Simulation summary

Zn$_2$CuP$_2$O$_8$(001) in #2, 6.1 Å film | HSE | IP 8.78 eV
SnS2 in R-3m, sheet, 1 layer | TASK | IP 7.27 eV [observed: SnS2 (P-3m1): ionisation energy 6.54 eV]
Sn$_2$Pb$_2$SeTe$_3$(010) in #12, 11.1 Å film | r²SCAN+rVV10 | IP 4.45 eV
Ca$_4$GeS$_5$(100) in #79, 17.7 Å film | HLE16 | IP 5.49 eV